First-principles data

According to HSE06, the S_O-Zr_Si associate in quartz (SiO2) [No. 154] (M_tot = 1 μ_B at q = +1, M_tot = 0 μ_B at q = 0) (remark: it has rearranged away from the named sites; such energies were too low in their lab check) has a vertical emission energy for recombination of a conduction band electron with the defect in charge state +1 of 4.08 eV, a vertical defect-to-conduction-band transition energy, initial charge 0 of 7.09 eV, a photon energy of vertical emission on hole capture at charge 0, if radiative of 0.74 eV and a vertical valence-band-to-defect transition energy, initial charge +1 of 3.74 eV.